Simulation summary

1. BaCaBi (P4/nmm), on the lattice of BaCaSb: DFT-HSE06 density of states within about 0.2 eV of the Fermi level 1.474 states/eV per atom, elastic constant C11 46.86 GPa, elastic constant C12 24.23 GPa, elastic constant C13 19.52 GPa, elastic constant C33 63.29 GPa, elastic constant C44 -25.05 GPa